Computed values

## zeta-Nb₂O₅
DFT (PBEsol) results
electron effective mass: 1.21 m_e
measured: Nb2O5 (phase not stated): electron mass 3 m_e (density-of-states)

## Pb2HfTiO6 [P4/mmm]
DFT-LDA results
remark: doubtful
electron effective mass: 0.73 m_e

## CdBiS₂Cl [Pnma], under biaxial strain of -3% in the (100) plane
DFT (PBE) results
electron effective mass: 0.39 m_e

## Si5GeN8 [Pm], -1.5% biaxial strain in the (001) plane
GFN1-xTB (tight binding) results
electron effective mass: 0.83 m_e

## cubic perovskite PbSnO₃, uniaxially strained by +2% along [001]
DFT (PBEsol) results
electron effective mass: 0.24 m_e

## SiO₂ [Pna2₁], under biaxial strain of -1.5% in the (001) plane
PBE+D3(BJ) results
electron effective mass: 0.54 m_e
measured: SiO2 (amorphous): electron mass 0.5 m_e (film, tunnelling effective mass, thermally grown thin oxide, Fowler-Nordheim tunnelling)

## Hf₂ZrTiO₈ [Amm2]
DFT (PBEsol) results
remark: doubtful
electron effective mass: 1.34 m_e

## Cs₂Pb₂ClBr₅ [Fmm2]
DFT-LDA results
electron effective mass: 0.21 m_e

## Ga₂LuAlO₆ [R3]
r2SCAN meta-GGA results
electron effective mass: 0.32 m_e

## In₂AlGaO₆ [R3]
DFT-LDA results
electron effective mass: 0.23 m_e

## benitoite (BaTiSi₃O₉)
DFT (PBE) results
remark: doubtful
electron effective mass: 3.76 m_e

## Ba₂CaAs₂ [Cmc2₁]
DFT (PBEsol) results
electron effective mass: 0.38 m_e

## InTe, sheet
PBEsol+D3(BJ) results
electron effective mass: 0.32 m_e

## NaRb₃H₄ [Pmmm]
DFT (PBE) results
electron effective mass: 0.49 m_e

## PbGe₂SeTe₂ [P3m1]
DFT-LDA results
electron effective mass: 0.20 m_e

## cubic AlF₃, under biaxial strain of -3% in the (001) plane
DFT (PBEsol) results
electron effective mass: 0.55 m_e

## GaB₃P₄ [P-43m]
SCAN results
electron effective mass: 0.25 m_e

## YInAlN₃ [P3m1]
DFT (PBE) results
electron effective mass: 0.43 m_e

## MgAl2TiO6 [P4/mmm]
DFT (PBEsol) results
remark: doubtful
electron effective mass: 0.90 m_e

## Na₂SiO₃ [Cmc2₁], under biaxial strain of +1.2% in the (010) plane
DFT (PBEsol) results
electron effective mass: 0.46 m_e

## HgZnS₂ [P3m1]
DFT-LDA results
electron effective mass: 0.08 m_e

## MoSeS [P-6m2], under biaxial strain of +1.5% in the (0001) plane
RPBE results
electron effective mass: 0.76 m_e

## ScGaO₃ [Pm-3m]
optB88-vdW results
electron effective mass: 0.70 m_e

## ScAl₄BN₆ [P3m1]
DFT (PBE) results
electron effective mass: 1.37 m_e

## GeSi₂O₆ [C222], uniaxially strained by +1% along [100]
GLLB-SC results
electron effective mass: 0.59 m_e

## hexagonal BN, +2.25% [11-20]/[1-100] shear strain
GFN1-xTB (tight binding) results
electron effective mass: 0.71 m_e

## KLiTa₂O₆ [C2], +2% biaxial strain in (010), no Poisson relaxation
DFT-LDA results
electron effective mass: 2.09 m_e

## W₃S₄Se₂, sheet, +2.4% in-plane biaxial strain
GLLB-SC results
electron effective mass: 0.28 m_e

## Li3P [P6/mmm]
DFT-LDA results
electron effective mass: 0.36 m_e

## CdB2I8 [P-3m1], on the lattice of ZnB2I8
PBE+D3(BJ) results
electron effective mass: 0.58 m_e

## SiGe₅N₈ [Pm], under biaxial strain of -1.5% in the (001) plane
DFT (PBEsol) results
electron effective mass: 0.30 m_e

## ZrTiO₄ [I-4m2], under biaxial strain of +2% in the (001) plane
r2SCAN meta-GGA results
electron effective mass: 0.80 m_e